* silicon (Si), substitutional Ir atom (Ir_Si), charge 0, spin 1/2, about C3v symmetry, nucleus: Si with 4 Si at 2.36 Å, 7.79 Å from the atom with the most spin, mean of 3 alike: HSE06 atomic spin population (Voronoi partitioning) 0.007 electrons, PAW-sphere p spin population of the atom 0.003 electrons